[r²SCAN+rVV10] a 5-atom Mn cluster on bare C54-TiSi2(001) (remark: the thin slab distorts; the surface is metastable, as it has a lower form; this method missed its lab check; reactions weren't searched for, so a lower one may exist): ΔE (surface-bond-breaking vs lowest-energy intact configuration) = -1.95 eV